DFT results

Formula; Space group; Functional; Bulk modulus K [GPa]
GaSCl; #198; r²SCAN; 8